Calculated properties

Within HSE06, monoclinic ZrHf2O (#9) (+0.5% (001) biaxial strain) is found to have a N(E) within ~0.2 eV of E_F of 0.221 states/eV per atom, an energy relative to the unstrained structure of 0.825 meV/atom and a mean in-plane stress (negative in compression) of 1.474 GPa. Within LDA, C40 titanium disilicide (-1% (10-10) biaxial strain) is found to have a N(E) within ~0.2 eV of E_F of 0.393 states/eV per atom, an energy relative to the unstrained structure of 3.709 meV/atom and a mean in-plane stress (negative in compression) of -4.436 GPa. In4SbSe3 (I4/mmm) (-0.5% biaxial strain in the (001) plane) was studied in LDA, where its N(E) within ~0.2 eV of E_F equals 0.373 states/eV per atom. rhombohedral trizinc dinitride (#167) was studied in vdW-DF-cx, where its N(E) within ~0.2 eV of E_F equals 0.034 states/eV per atom. Ti2Co3Ni2Al3 (P4mm) was studied in AM05, where its N(E) within ~0.2 eV of E_F equals 0.790 states/eV per atom and its maximum atom-resolved spin moment equals 0.010 μ_B. A15 trimolybdenum silicide (#223) (-3% (001) biaxial strain) was studied in rMS-RPBEl (remark: doubtful), where its N(E) within ~0.2 eV of E_F equals 0.471 states/eV per atom. tetragonal InLi2Ce (#123) was studied in r²SCAN (remark: doubtful), where its N(E) within ~0.2 eV of E_F equals 1.147 states/eV per atom. rhombohedral Pt4GeSe5 (#166) was studied in SOGGA (remark: doubtful), where its N(E) within ~0.2 eV of E_F equals 0.460 states/eV per atom. trigonal TaHfSTe3 (#156) was studied in rVV10, where its N(E) within ~0.2 eV of E_F equals 0.651 states/eV per atom. Within r²SCAN, rhombohedral Pb3BeS4 (#166) is found to have a N(E) within ~0.2 eV of E_F of 0.026 states/eV per atom. Zr2W3Cr (R-3m) was studied in LDA, where its N(E) within ~0.2 eV of E_F equals 0.532 states/eV per atom. monoclinic Ti2TaS2Se4 (#8) (-1.5% (001) biaxial strain) was studied in r2SCAN+D3(BJ), where its N(E) within ~0.2 eV of E_F equals 0.398 states/eV per atom, its energy relative to the unstrained structure equals 5.031 meV/atom and its mean in-plane stress (negative in compression) equals -2.523 GPa.